First-principles data

Q: What does MACE-MPA-0 (machine-learned potential) give for gallium antimonide [P63mc] (in the InSb lattice)?
A: The K_0 is 13 GPa.
Experimentally, unstrained GaSb (F-43m) has a bulk modulus of 56.5 GPa.